First-principles data

compound  space group  case  functional  e²qQ/h of ²⁷Al [MHz]  atomic spin population (Voronoi partitioning) [electrons]
alpha-Al₂O₃  R-3c  Cu interstitial (Cuᵢ), charge +2, spin 1/2, about Ci symmetry, nucleus: Al with 6 O at 1.82 to 2.08 Å, 2.84 Å from the atom with the most spin, mean of 2 alike  PBEsol on HSE06 geometries  -2.71  0.000